{"formula": "C40 VSi2", "xc": "optB88-vdW", "formation energy [eV per atom]": -0.30, "experiment": "formation enthalpy -122 kJ/mol, or -0.422 eV/atom (298 K, Knudsen effusion mass spectrometry)"}
{"formula": "NbZr3", "sg": "No. 25", "xc": "LDA", "remark": "doubtful: it includes the strain energy of another functional's geometry", "formation energy [eV per atom]": 0.08}
{"formula": "La3SnC", "sg": "I4mm", "xc": "HSE06", "remark": "doubtful: it includes the strain energy of another functional's geometry", "formation energy [eV per atom]": -0.35}
{"formula": "ordered In0.25Ga0.75S", "sg": "No. 6", "xc": "PBEsol", "formation energy [eV per atom]": -0.57}
{"formula": "Li2MgZnH6", "sg": "No. 146", "xc": "PBEsol", "formation energy [eV per atom]": -0.18}
{"formula": "Nb4Au", "sg": "No. 87", "xc": "HSE06", "formation energy [eV per atom]": -0.05}
{"formula": "ScNb2B6", "sg": "No. 191", "xc": "r²SCAN", "formation energy [eV per atom]": -0.90}
{"formula": "Li2Ni4AsP3", "sg": "Amm2", "xc": "SOGGA11", "formation energy [eV per atom]": -0.63}
{"formula": "TaRuNi4", "sg": "No. 216", "xc": "AM05", "remark": "doubtful: it includes the strain energy of another functional's geometry", "formation energy [eV per atom]": -0.22}
{"formula": "CdHgZn2S4", "sg": "No. 156", "xc": "r²SCAN", "formation energy [eV per atom]": -0.73}
{"formula": "Mg2PtRhCu4", "sg": "No. 139", "xc": "RPA@r2SCAN", "formation energy [eV per atom]": -0.29}
{"formula": "Mg2Cd3ZnSe6", "sg": "No. 115", "xc": "r²SCAN", "formation energy [eV per atom]": -1.00}
{"formula": "LuC3O6H3", "sg": "No. 160", "xc": "r²SCAN", "formation energy [eV per atom]": -1.54}
{"formula": "SrAl2Te2Se2", "sg": "No. 30", "xc": "MACE-MPA-0+D3(BJ) (machine-learned potential)", "formation energy [eV per atom]": -1.03}
{"formula": "W4MoN5", "sg": "P-6m2", "xc": "PBEsol", "formation energy [eV per atom]": -0.33}
{"formula": "KNa2AsS4", "sg": "I-42m", "xc": "LDA", "formation energy [eV per atom]": -0.88}
{"formula": "RbNaTeBr4Cl2", "sg": "No. 5", "xc": "PBEsol", "formation energy [eV per atom]": -1.15}
{"formula": "ordered Hf0.25Zr0.75S2", "sg": "No. 6", "xc": "LDA", "remark": "doubtful: it includes the strain energy of another functional's geometry", "formation energy [eV per atom]": -1.67}
{"formula": "MgYNi2Ga2", "sg": "No. 164", "xc": "r2SCAN+rVV10", "formation energy [eV per atom]": -0.51}
{"formula": "HfTi2AlC4", "sg": "No. 47", "xc": "HSE06", "remark": "doubtful: it includes the strain energy of another functional's geometry", "formation energy [eV per atom]": -0.51}
{"formula": "SrGa2H6", "sg": "No. 160", "xc": "rVV10", "formation energy [eV per atom]": -0.04}
{"formula": "LuLaO2", "sg": "No. 166", "xc": "r2SCAN+rVV10", "formation energy [eV per atom]": -3.21}
{"formula": "Sr2AuO2Br", "sg": "No. 166", "xc": "r²SCAN", "formation energy [eV per atom]": -2.25}
{"formula": "In3GaSb4", "sg": "P-4m2", "xc": "r2SCAN+SOC", "formation energy [eV per atom]": -0.23}
{"formula": "La2Co4ZnGe3", "sg": "No. 115", "xc": "HSE06", "formation energy [eV per atom]": -0.22}
{"formula": "YGeS", "sg": "P4/nmm", "xc": "r²SCAN", "formation energy [eV per atom]": -1.55}
{"formula": "NiPSe", "sg": "No. 31", "xc": "PBEsol", "formation energy [eV per atom]": -0.37}
{"formula": "TiNbAu", "sg": "No. 164", "xc": "PBEsol", "formation energy [eV per atom]": -0.28}
{"formula": "Sr2IrRuFe2Si4", "sg": "No. 21", "xc": "r2SCAN+rVV10", "formation energy [eV per atom]": -0.54}
{"formula": "Ti5Ru", "sg": "No. 65", "xc": "HSE06", "formation energy [eV per atom]": -0.31}
{"formula": "B3GaN4", "sg": "No. 156", "xc": "SevenNet-0 (machine-learned potential)", "formation energy [eV per atom]": -0.73}
{"formula": "SnPb2SiO8", "sg": "No. 12", "xc": "HSE06", "formation energy [eV per atom]": -1.36}